Computed values

According to r2SCAN-L, Sn on the Ta site (SnTa) in 2H-tantalum disulphide (1 out of 8) (remark: doubtful: it includes the strain energy of another functional's geometry) has a substitutional energy of 4.05 eV.